- LaYTaNbO8 [#5]: HSE06@PBE calculated VBM–CBM gap 5.66 eV
- alpha-PbO2-type germanium dioxide (001) surface, thickness t = 9.6 Å: RPBE electron affinity (EA) 4.96 eV